Simulation summary

We ran harmonic transition-state theory on optB88-vdW//rev-vdW-DF2 on fluorine transfer from adsorbed hfac to the Cu(111) surface to form CF2C(O)CHC(CF3)O* + F* (hfac: hexafluoroacetylacetonate) (remark: the same calculation in rev-vdW-DF2 missed its lab check on barriers) and found that its log10 of the rate constant of the forward reaction in s⁻¹ at 200 °C is 3.8, its log10 of the rate constant of the forward reaction in s⁻¹ at 300 °C is 5.3, its log10 of the rate constant of the forward reaction in s⁻¹ at 400 °C is 6.4 and its log10 kb (s⁻¹ per site, unit coverages) at 300 °C is 6.3.
We ran r²SCAN+rVV10 on a cluster of 4 Ag atoms on the 2×1-reconstructed Si(100) surface with one H adsorbed on each dimer atom (most stable configuration found, no reaction with the surface) (remark: this method missed its lab check; rests on an intact structure that is metastable against reacting with the surface; the flat form isn't level) and found that its binding energy per atom relative to isolated adatoms (positive = bound) is 0.61 eV, its dissociation energy for loss of one atom as an isolated adatom is 1.11 eV, its energy per atom above the bulk-metal reference is 1.36 eV, its Eb = (E_slab + n E_atom − E_cluster/slab)/n is 1.81 eV and its binding energy relative to separate adsorbed clusters of 2 and 2 atoms (positive if bound) is 0.87 eV.